formula & system & theory & Cd Bader charge (one atom, 2.5 Å from the defect center) [e] & mean Bader charge on 2 Cd atoms at 3.3 Å from the defect centre [e] & Te Bader charge (one atom, 3.5 Å from the defect center) [e] & Cd Bader charge (one atom, 3.5 Å from the defect center) [e] & Cd Bader charge (one atom, 3.6 Å from the defect center) [e] & Te Bader charge (one atom, 4.2 Å from the defect center) [e] \\
\hline
zincblende cadmium(II) telluride & defect pair of As on the Te site and As on the Te site, in the q = +2 charge state & r²SCAN & 0.55 & 0.59 & -0.44 & 0.60 & 0.56 & -0.57 \\